Computed values

Within HSE06 on r2SCAN geometries, an In atom (neighbours O at 2.08, 2.12, 2.23, 2.33 and 2.35 Å; nearest metal Ga at 2.83 Å; 3.31 Å from the defect) with the most spin in its sphere at an O vacancy holding one H (charge 0; as H on metal; the missing O was bonded to 1 In, 2 Ga and 1 Zn; nearest metals Ga at 1.8 Å, Zn at 2.1 Å, In at 2.3 Å, Ga at 2.4 Å and In at 3.3 Å) in amorphous form of InGaZnO₄ (remark: not checked against measurements; a learned potential made the glass; it may ionize in a larger cell; this method's Ga and In couplings were 30 to 70% too small in two measured radicals; the isotropic part lacks core polarization; this form is never the stable one in HSE06) is found to have an a_iso(¹¹⁵In) of 3667 MHz, a ¹¹⁵In hyperfine coupling tensor principal component (smallest in magnitude) of 3599 MHz, a ¹¹⁵In hyperfine interaction along the principal axis of second-strongest coupling of 3602 MHz and a ¹¹⁵In hyperfine interaction along the principal axis of strongest coupling of 3798 MHz.